r2SCAN+D3(BJ)-ATM run on monoclinic K2HOBr (space group No. 11), (010) surface plane, film 6.3 angstroms in thickness finished: ionization energy = 4.75 eV
r2SCAN meta-GGA run on triclinic BaCoP2O7 (space group No. 2) finished: maximum spin magnetic moment on a single atom = 2.623 μ_B
r2SCAN+SOC run on trigonal Pt4Cu3Al3 (space group No. 156), (11-20) surface plane, film 6.2 angstroms in thickness finished: electron work function = 4.79 eV
rSCAN run on tetragonal HfGeO4 (space group No. 141) (remark: doubtful: it includes the strain energy of another functional's geometry) finished: E_form = -2.90 eV/atom
r2SCAN meta-GGA run on ZnAu2F8 (space group P21/c) finished: theoretical largest eigenvalue gap in the neighborhood of the Fermi level = 2.310 eV, theoretical occupied-unoccupied gap = 2.310 eV
PBEsol+SOC run on rhombohedral Mg2CoZn3 (space group No. 166) finished: DOS near EF (about ±0.4 eV) = 0.466 states/eV per atom
r2SCAN meta-GGA run on monoclinic Zr3Co2Ga4 (space group No. 12), (110) surface plane, film 14.9 angstroms in thickness finished: theoretical band gap = 0.00 eV
optB86b-vdW run on SnPtO4 (space group C2/m), sheet, 1 layer finished: ionization energy = 7.44 eV
rVV10 run on Hf2S3Se (space group Pm), sheet, 4 layers finished: ionization energy = 6.12 eV
r2SCAN meta-GGA run on monoclinic HgZn7SeTe7 (space group No. 6) finished: lattice parameter a = 7.478 Å, cell length b = 4.314 Å, lattice parameter c = 14.21 Å
HSE06 hybrid DFT run on monoclinic MgSc5Se6 (space group No. 12), (010) surface plane, film 11.5 angstroms in thickness finished: theoretical band gap = 0.00 eV
HSE06 hybrid DFT run on monoclinic CaCdV2O7 (space group No. 5) finished: ρ = 3.823 g/cm3, mean NN distance = 1.800 Å, lattice parameter a = 7.156 Å, cell length b = 9.179 Å, lattice parameter c = 4.969 Å, lattice angle β of the conventional cell = 102.8 deg